compound & symmetry & case & method & remark & ionisation energy [eV] \\
\hline
ternary skutterudite Rh2Ge3Se3 & R-3 & (01-12) slab, terminated by Se over Ge, from the bulk band edges & r2SCAN & - & 4.80 \\
monoclinic Ba2GeTe2Se2 & P2_1/m & (10-1) slab, terminated by Ba over Te, from the bulk band edges & r2SCAN+rVV10 & - & 4.22 \\
monoclinic rubidium chlorochromate & P2_1/c & (10-1) slab, terminated by Cl over a half-occupied layer of O, Cr (out of CrO), Rb (out of RbO), O (out of RbO), O (out of CrO), Cl, a half-occupied layer of O and CrO, from the bulk band edges & r2SCAN & - & 8.08 \\
orthorhombic neodymium ferrite & Pnma & (001) slab, terminated by 2 O over O, from the bulk band edges & r2SCAN+U & 4f levels left out & 5.85 \\
monoclinic CuGaTeSe & Cc & (010) slab, terminated by GaTeSe over Cu, from the bulk band edges & HSE06 & - & 5.35 \\
monoclinic SrLaO2(O2) & Cm & (110) slab, terminated by Sr over O, from the bulk band edges & r2SCAN & - & 3.11 \\
monoclinic Cu2HgSiTeS3 & Cm & (11-1) slab, terminated by a half-occupied layer of Hg over S, from the bulk band edges & HSE06 & - & 5.29 \\
monoclinic BaCaCuO3 & C2/m & (11-1) slab, terminated by Ba over O, from the bulk band edges & r2SCAN & - & 3.21 \\
cubic AgGaCr4S8 & F-43m & (110) slab, terminated by S (out of CrS) over Cr (out of CrS), S, AgGaCr2S4, S and CrS, from the bulk band edges & r2SCAN & - & 5.94 \\
triclinic MgV4O10 & P-1 & (01-1) slab, terminated by O (out of VO) over V (out of VO) and O, from the bulk band edges & r2SCAN+U & - & 7.32 \\
tetragonal dimagnesium titanate & - & (110) slab, terminated by a half-occupied layer of Mg over MgTiO3, from the bulk band edges & HSE06 & - & 7.30 \\
SiTe2 & Ibam & (010) surface, ending in Te over Si, from the bulk band edges & HSE06 & - & 5.45 \\
hexagonal tungsten silicide & - & (10-11) slab, terminated by a half-occupied layer of Si over Si, from the bulk band edges & HSE06 & - & 4.34 \\
tetragonal Sr3AlHO4 & I4/mcm & (100) slab, terminated by Sr over 2 O, from the bulk band edges & HSE06 & - & 4.72 \\
hexagonal GeSb2Te4 & R-3m & (10-110) surface, ending in Te over Sb, from the bulk band edges & HSE06 & - & 4.51 \\
orthorhombic strontium dihydride & - & (100) slab, terminated by H over H and Sr, from the bulk band edges & r2SCAN & - & 5.44 \\
tetragonal Cu2MgGeTe4 & I-42m & (110) slab, terminated by Te over 2 Cu, from the bulk band edges & r2SCAN+rVV10 & - & 5.37 \\
tetragonal Be2SnGeP4 & I-4 & (101) slab, terminated by a half-occupied layer of P over Be, from the bulk band edges & r2SCAN & - & 4.95 \\
Zn2WO4 & C2/c & (24-1) surface, ending in half a plane of O over Zn, ZnWO2, half a plane of O and 2 O, from the bulk band edges & r2SCAN+U & - & 5.74 \\
orthorhombic HgCd2S3 & Cmc2_1 & (010) slab, terminated by HgCd2S3 over HgCd2S3, from the bulk band edges & r2SCAN+rVV10 & - & 6.17 \\
cubic In3Al5O12 & Ia-3d & (110) slab, terminated by a half-occupied layer of Al over O, from the bulk band edges & HSE06 & - & 8.36 \\
rhombohedral YIn(BO3)2 & R-3 & (10-14) slab, terminated by O over O and YInB2O2, from the bulk band edges & HSE06 & - & 7.94 \\
monoclinic yttrium pentaphosphide & P2_1/m & (10-2) slab, terminated by a half-occupied layer of P over YP2, from the bulk band edges & r2SCAN & - & 5.71 \\
monoclinic Ba2NdBiO6 & C2/m & (100) slab, terminated by 2 O over NdBi, from the bulk band edges & r2SCAN & 4f levels left out & 5.44 \\
BeCdSi2P4 & I-4 & (110) surface, ending in CdSiP2 over P, from the bulk band edges & HSE06 & - & 5.72 \\
monoclinic Cu2GaAlSe2S2 & C2 & (11-1) slab, terminated by Cu over Se, from the bulk band edges & r2SCAN & - & 5.07 \\
monoclinic SrInF5 & C2/c & (110) slab, terminated by F over F and F, from the bulk band edges & HSE06 & - & 12.61 \\
monoclinic Sb2AsS2 & C2/m & (10-1) slab, terminated by S over Sb and As, from the bulk band edges & r2SCAN+rVV10 & - & 5.02 \\
tetragonal Mg2SnGeP4 & I-4 & (001) slab, terminated by a half-occupied layer of P over MgSn, from the bulk band edges & r2SCAN & - & 5.63 \\
tetragonal SrCaZn2F8 & I-4 & (101) slab, terminated by SrF over F, from the bulk band edges & HSE06 & - & 8.24 \\
monoclinic AgInTeSe & Cc & (11-1) slab, terminated by Ag over Se and Ag, from the bulk band edges & HSE06 & - & 5.57 \\
tetragonal Al2MoO6 & P4_2/mnm & (100) slab, terminated by 3 O over Al2Mo, from the bulk band edges & HSE06 & - & 8.99 \\